Simulation summary

Crystal & System & Functional & Remark & ΔBE(Zr 3d5/2) vs. the substrate peak [eV] \\
\hline
clean (-111) face of ZrO2 in the monoclinic phase & surface Zr atom (bonded to 7 O, and to O of the adsorbate; 1.5 Å below the adsorbate-free surface's top heavy atom) beside intact adsorbed O3, surface concentration Γ = 0.75 nm⁻² & PBEsol ΔSCF on r²SCAN+rVV10 geometries & its lab check passed, but had no case like this; less sure for a transition metal in a compound & 0.00 \\